Compound	Space group	Functional	Volume [Å³/atom]
Sn7S5Se2	C2/m	DFT (PBEsol)	24